Simulation summary

r2SCAN ΔSCF on r2SCAN+rVV10 geometries run on amorphous HfO₂ with a surface OH density of 6.7 nm⁻², surface Hf atom (bonded to 6 O, and to Cl of the adsorbate; 3.3 Å below the adsorbate-free surface's top heavy atom) beside intact adsorbed GaCl3, coverage 0.84 per nm² (remark: its lab check passed, but had no case like this; one small patch, and a learned potential made the glass; its calibration, in a metal, may not carry over; a bond of the surface opens; less sure for a transition metal in a compound) finished: binding energy Eb of the hafnium 4f7/2 level with respect to the vacuum level of the surface without adsorbates (calibrated to one measured line) = 20.83 eV